{"compound": "Al3Ga2In2Sb7", "space_group": "R3m", "method": "PET-OMat-S (machine-learned potential)", "remark": "without LO-TO splitting", "top optical phonon [cm-1]": 310}